Calculated properties

Calculations on the reaction Mo(CO)6 → Mo(CO)5* + CO* at a full inhibitor layer of trimethoxy(propyl)silane (bound by Si(nPr)(OMe)3 → SiC5H13O2* + CH2O* + ½ H2; 2.0 per nm²), less one molecule per cell, on bare W(110) (1.48 nm² cell, gas at 10 Pa) with transition-state theory on rev-vdW-DF2//r2SCAN+rVV10 (remark: not checked against measurements; from a constrained structure, not a true saddle; the reference layer relaxed to a lower form; with estimated vibrations) yield a log10 of the reverse rate constant in s⁻¹ (250 °C) of 9.0 and a log10 of the reaction probability per collision (250 °C) of 0.0.